DFT results

* ordered ZnSn₀.₅Si₀.₅N₂ (space group Pmn2₁): a search for surface states (r2SCAN) theoretical energy gap at the crystal face 1.50 eV
* Mg₆CdO₇ (space group R3̄m): a search for surface states (r2SCAN) theoretical energy gap at the crystal face 2.77 eV
* SrSiO2(OH)2 (space group Cc), face: (0 1 0), atoms: as cut: a search for surface states (r2SCAN) theoretical energy gap at the crystal face 4.60 eV
* CdBeTe2 (space group I-42d): a search for surface states (r2SCAN+rVV10) theoretical energy gap at the crystal face 2.30 eV
* ZrTe₃O₈ (space group Ia3̄): a search for surface states (r2SCAN) (remark: a learned potential puts a cut that couldn't be used 0.10 J/m² lower; the crystal distorts in a learned potential) theoretical energy gap at the crystal face 3.43 eV
* CaScAl₃O₇ (space group P2₁/c), face: (1 0 0), atoms: as cut: a search for surface states (r2SCAN) theoretical energy gap at the crystal face 0.00 eV